Mn6Si3Ge (space group R3m) (at 12 GPa) was studied in PBEsol, where its lattice parameter a equals 4.830 Å, its lattice constant c equals 17.48 Å, its density equals 6.863 g/cm3, its mean nearest-neighbour (NN) spacing equals 2.377 Å, its shortest Si–neighbor distance in the first coordination shell equals 2.361 Å and its largest Si–ligand distance in the first coordination shell equals 2.452 Å.
Mo4Ag (space group I4/m) was studied in r2SCAN+SOC, where its cell volume per atom equals 16.0 Å³/atom.